First-principles data

crystal, system, functional, minimum adsorbate–surface Al–Cu distance [Å], shortest Al-Al bond length at the adsorbate/surface interface [Å], minimum adsorbate–surface C–Cu distance [Å], minimum adsorbate–surface C–Al distance [Å], minimum adsorbate–surface O–Al distance [Å], "r_max(C–C), adsorbate-internal bonds [Å]"
Al(acac) adsorbed on Al/Cu-terminated θ-CuAl2(101), acac: acetylacetonate, rev-vdW-DF2, 2.42, 2.70, 2.12, 2.51, 1.84, 1.52